* zinc-blende gallium antimonide, nearest-neighbor V_Sb–Ga_Sb pair, charge -1, atom: Sb with 4 Ga at 2.65 to 2.68 Å, 4.3 Å from the defect: PBEsol ΔSCF on r2SCAN geometries (remark: such values missed their lab check, which had only other elements; one k-point can split like atoms by about 0.3 eV) core-level Sb 3d binding-energy shift (relative to the perfect crystal) -0.28 eV